We ran r2SCAN+rVV10 on CuHfS3Sn [Pmma] and found that its wavelength of the reflectance dip is 610 nm and its reflectance R(λ_dip) is 30 %.
We ran r2SCAN on Rh3ScY2 [Cmmm] and found that its wavelength of the reflectance dip is 450 nm and its reflectance R(λ_dip) is 29 %.
We ran r2SCAN+rVV10 on Ba2LaSe3 [P-3m1] and found that its wavelength of the reflectance dip is 600 nm and its reflectance R(λ_dip) is 5 %.
When Ir2Al5 [P63/mmc] is calculated with r2SCAN, the wavelength of the reflectance dip is 740 nm and the reflectance R(λ_dip) is 39 %.
We ran r2SCAN on Ca2RuAl3 [R-3m] and found that its wavelength of the reflectance dip is 720 nm and its reflectance R(λ_dip) is 52 %.
When Ni2PrSi2 [I4/mmm] is calculated with r2SCAN, the wavelength of the reflectance dip is 550 nm and the reflectance R(λ_dip) is 33 %.
When Mg3Nd [Fm-3m] is calculated with r2SCAN, the wavelength of the reflectance dip is 420 nm and the reflectance R(λ_dip) is 45 %.
When F2O2PdRaSr [I4mm] is calculated with r2SCAN, the wavelength of the reflectance dip is 670 nm and the reflectance R(λ_dip) is 9 %.
We ran r2SCAN on Ba2CaMg9 [R-3m] and found that its wavelength of the reflectance dip is 470 nm and its reflectance R(λ_dip) is 65 %.
We ran r2SCAN on Eu2HN [R-3m] and found that its wavelength of the reflectance dip is 620 nm and its reflectance R(λ_dip) is 11 %.
When CaY2Zn2 [Cmcm] is calculated with r2SCAN, the wavelength of the reflectance dip is 500 nm and the reflectance R(λ_dip) is 48 %.
We ran r2SCAN on NbRuPd2 [P4/mmm] and found that its wavelength of the reflectance dip is 430 nm and its reflectance R(λ_dip) is 63 %.
We ran r2SCAN on CaPd4Sb3Sr2 [P-4m2] and found that its wavelength of the reflectance dip is 500 nm and its reflectance R(λ_dip) is 31 %.
We ran r2SCAN+rVV10 on GeIn4PoSb2 [I-42m] and found that its wavelength of the reflectance dip is 440 nm and its reflectance R(λ_dip) is 38 %.
When AlMgPt2 [Fm-3m] is calculated with r2SCAN, the wavelength of the reflectance dip is 510 nm and the reflectance R(λ_dip) is 45 %.
We ran r2SCAN on InMgPdSc [F-43m] and found that its wavelength of the reflectance dip is 460 nm and its reflectance R(λ_dip) is 34 %.
When CaGa7Ni5 [Imm2] is calculated with r2SCAN, the wavelength of the reflectance dip is 440 nm and the reflectance R(λ_dip) is 47 %.
We ran r2SCAN on YbOs2P2 [I4/mmm] and found that its wavelength of the reflectance dip is 580 nm and its reflectance R(λ_dip) is 38 %.
We ran r2SCAN on BaLaPd2In4 [Amm2] and found that its wavelength of the reflectance dip is 700 nm and its reflectance R(λ_dip) is 53 %.
When In11La3Pt [P4/mmm] is calculated with r2SCAN, the wavelength of the reflectance dip is 740 nm and the reflectance R(λ_dip) is 67 %.
When Ru2V5W [I4/mmm] is calculated with r2SCAN, the wavelength of the reflectance dip is 650 nm and the reflectance R(λ_dip) is 56 %.
We ran r2SCAN on Sc2WNi9 [P4/mmm] and found that its wavelength of the reflectance dip is 630 nm and its reflectance R(λ_dip) is 61 %.
We ran r2SCAN+rVV10 on La3Se6Y2 [R-3m] and found that its wavelength of the reflectance dip is 700 nm and its reflectance R(λ_dip) is 7 %.
When ReRuV2 [P4/mmm] is calculated with r2SCAN, the wavelength of the reflectance dip is 560 nm and the reflectance R(λ_dip) is 59 %.